Computed values

hybrid DFT (HSE06) gives Al3 As2 In1 P2 (Pm) (remark: doubtful: it includes the strain energy of another functional's geometry) a formation energy referenced to the R3m phases of In2PAs and Al2PAs of 23.11 meV atom⁻¹.
DFT (PBE) predicts that AlIn3P2As2 (Pm) has a formation energy referenced to the R3m phases of In2PAs and Al2PAs of 25.04 meV atom⁻¹.
PW91 gives Al1 As1 In1 P1 (Pm) (remark: doubtful: it includes the strain energy of another functional's geometry) a formation energy referenced to the R3m phases of In2PAs and Al2PAs of 14.55 meV atom⁻¹.